Calculated properties

Q: What does PBEsol give for hexagonal HfZr (P-6m2) (remark: without LO-TO splitting)?
A: The highest phonon wavenumber at q = 0 (without LO–TO splitting) is 135 cm⁻¹.

Task: estimate the non-SCC DFTB (tight binding) result for orthorhombic silicon(IV) oxide (Fddd) ((001) biaxial strain, ε∥ = +1%, ε⊥ = 0).
Answer: elastic strain energy 2.175 meV atom⁻¹ and mean in-plane stress σ∥ (positive = tensile) 2.631 GPa

Q: What does PBE+U give for trigonal Eu2Cu12P7 (P-3)?
A: The net spin moment is 0.65 μB per atom.

Task: estimate the r2SCAN result for CdMgSSe (Pmm2) (remark: doubtful: it includes the strain energy of another functional's geometry).
Answer: heat of formation -1.16 eV per atom

Q: What does PET-MAD-S 1.6+D3(BJ) (machine-learned potential) give for rhombohedral BiSbSTe2 (R3m) (biaxially strained by +2% in the (0001) plane)?
A: The elastic strain energy is 5.506 meV atom⁻¹ and the mean in-plane stress σ∥ (positive = tensile) is 1.373 GPa.

Task: estimate the PET-OMat-S (machine-learned potential) result for monoclinic RuPtGeSi (P21).
Answer: lowest optical-branch frequency at the BZ center (negative for an imaginary mode) 64.62 cm⁻¹

Task: estimate the LAK result for orthorhombic Hf2NbTa2C5 (Imm2).
Answer: average volume per atom 11.9 Å3/atom

Q: What does r2SCAN give for CsO3Cl (Pnma) (+3.6% biaxial strain in the (001) plane)?
A: The longest center-to-vertex distance in the Cs coordination polyhedron is 3.436 Å.